1. O vacancy decorated with 2 H atoms near the amorphous La2O3/amorphous HfO2 interface, 0.5 Å into the amorphous HfO2 from interface 1: HISS (remark: one site in one model; a lower structure may be missing; includes a wider rearrangement of the stack; not checked against measurements) binding energy (positive if bound) relative to 2 free H atoms (charge +2 before and after) 5.71 eV
2. HCHO on the (001) face of Al/Cu-terminated η2-CuAl in the b < c < a setting: detailed balance with unit sticking on rev-vdW-DF2 (remark: this method missed its lab check on binding energies) log10 of the desorption rate constant in s⁻¹ (200 °C) -5.4, log10 of the desorption rate constant in s⁻¹ (300 °C) -1.6, log10 of the desorption rate constant in s⁻¹ (400 °C) 1.1
3. bare Ru(0001), band of the bend of SiH bonded to three Ru (mixed with the antisymmetric stretch of H bonded to Ru and Si; the 2nd highest in wavenumber of 3 such; one mode per cell) at the reacting site before the step Cl* + SiH3* → SiH3Cl (earlier: SiH3Cl dissociates at its bond to Cl), 1.0 nm² cell: rev-vdW-DF2 (remark: such values missed their lab check in r2SCAN+rVV10) harmonic wavenumber 534 cm-1
4. 4H-SiC (space group P63mc), Sc on Si's site next to interstitial H, on the quasi-cubic site of Si, net spin 1 μB at charge -1 and 0 μB at charge -2, in a metastable form at charge -1: DD-r2SCAN (remark: one charge is never the lowest (negative U); other motions may carry the capture; the carrier moves to other atoms on the way, and a lower barrier may exist; such barriers missed their lab check, and real ones can be far lower) Marcus capture barrier (hole capture at charge -2) 0.32 eV
5. orthorhombic (Pca2_1) HfO2(001) ferroelectric capacitor with B-terminated TiB2(0001) electrodes at zero bias, 8 cation planes thick, AlB2-type TiB2 strained to fit the film, abrupt single-domain model, polarization counted from cubic fluorite: PBEsol with a finer k-mesh on r2SCAN+rVV10 geometries (remark: the same calculation in r2SCAN+rVV10 missed its lab check; includes any change in the interface's bonding) change in the electron barrier on polarization switching (pointing away from the electrode minus toward it) -0.81 eV
6. diamond (carbon), Ru_i, in the lowest form on its migration path: DFT (PBEsol) (remark: a rival form or path lies close; the same calculation in r2SCAN missed its lab check) lowest principal value of the elastic dipole (positive if it expands the crystal) (charge 0) 43.0 eV, middle principal value of the elastic dipole (positive if it expands the crystal) (charge 0) 48.0 eV, highest principal value of the elastic dipole (positive if it expands the crystal) (charge 0) 92.3 eV
7. O vacancy filled by one H in amorphous In-Al-Zn oxide, In:Al:Zn atomic ratio 3:1:2, mean over sites: HSE06 hybrid DFT (remark: a learned potential made the glass; not checked against measurements) reaction energy per H of filling the vacancy from H2 gas (negative if favourable) (charge 0 when empty and +1 when filled, Fermi level at the conduction band minimum) -0.54 eV, reaction energy per H of filling the vacancy from H2 gas (negative if favourable) (charge +2 when empty and +1 when filled, Fermi level at the conduction band minimum) -0.16 eV
8. gaseous RuMe, name: methylruthenium: binary-encounter-Bethe (BEB) theory on G0W0 levels//ωB97X-D3(BJ) (remark: not checked against measurements) total electron-impact ionization cross section at 50 eV 11.4 Å², total electron-impact ionization cross section at 70 eV 11.7 Å², total electron-impact ionization cross section at 100 eV 11.1 Å², total electron-impact ionization cross section at 200 eV 8.72 Å², total electron-impact ionization cross section at 500 eV 5.10 Å², total electron-impact ionization cross section at 1000 eV 3.09 Å²
9. K-doped perovskite SrZrO3 with 1 V_O (2 K_Sr per 8 f.u.), lowest arrangement found, stress-free, space group Pm, pseudocubic axes a ≤ b ≤ c, single domain at 0 K and fixed strain: r2SCAN+rVV10 with PBEsol's Born charges and ε∞ (remark: this method missed its lab check; the cell is polar, so this may be a frozen ferroelectric's response) mean static permittivity 32.3, static permittivity along a 33.9, static permittivity along b 31.4, static permittivity along c 31.6
10. perovskite SrTiO3 with 1 In for Ti and 1 Nb for Ti in 8 formula units, lowest arrangement found, stress-free, space group P1, pseudocubic axes a ≤ b ≤ c, single domain at 0 K and fixed strain: DFT (PBEsol) (remark: the same calculation in r2SCAN+rVV10 missed its lab check; a very soft mode makes the permittivity uncertain along one axis; functionals disagree over twofold along one direction; the cell is polar, so this may be a frozen ferroelectric's response; omits the quantum motion that keeps real SrTiO3 non-polar) lowest principal static permittivity 60.1, middle principal static permittivity 131, highest principal static permittivity 163
11. a-GaZnO (Ga:Zn = 2:1), Ga atom (neighbours O at 1.82, 1.85, 1.90 and 1.91 Å; nearest metal Ga at 3.02 Å; 2.16 Å from the defect) at an O vacancy (charge +2; the missing O was bonded to 2 Ga and 2 Zn; nearest metals Ga at 2.2 Å, Zn at 2.4 Å, Ga at 2.4 Å, Zn at 2.7 Å and Zn at 2.8 Å): LAK ΔSCF on r2SCAN geometries (remark: not checked against measurements; a learned potential made the glass; without the cell's charged background, about 0.2 eV higher per unit of positive charge) core-level Ga 2p binding-energy shift (relative to its element's mean in the defect-free film) 0.67 eV
12. rhombohedral lanthanum aluminate, S diffusing interstitially, path: the lowest for long-range travel along one line, charge +2: r2SCAN meta-GGA (remark: rough, as the host's stress is far from linear; a rival form or path lies close; an unconfirmed saddle; it may have changed its form; not checked against measurements) migration barrier at +1% strain under uniaxial stress along [100] in the most favourable orientation 1.790 eV